DFT results

1. non-crystalline HfO2 layer over a non-crystalline InGaZn4O7 underlayer, O atom (bonded to 3 Hf at 1.96 to 2.17 Å; 3.1 Å from the defect's centre; 5.8 Å into the amorphous HfO2 from the other interface) at an O vacancy (charge +2; 3.7 Å into the amorphous HfO2 from the interface) in a stack: HSE06 (remark: one small model of the interface; includes a wider rearrangement of the stack; atoms move off their sites; the defect has rebonded away from its first site) q_O (IAO, ground state) -0.69 e
2. 4H-SiC(0001)/Al2O3 interface structure, O atom (bonded to 2 Al at 1.74 to 1.79 Å with an angle of 116°; 3.2 Å from the defect's centre; 3.1 Å into the amorphous Al2O3 from the interface at the Si face (0001) of 4H-SiC) at an O vacancy (charge 0; 2.9 Å into the amorphous Al2O3 from the interface at the Si face (0001) of 4H-SiC) in a stack: HSE06 (remark: one small model of the interface) q_O (IAO, ground state) -0.91 e